Simulation summary

Compound & Symmetry & Theory & Remark & SHG coefficient d$_{14}$ [pm/V] \\
\hline
SnZr$_3$O$_8$ & P$\bar{4}$3m, No. 215 & DFT (r2SCAN) & signs depend on the cell's orientation & -4.61 \\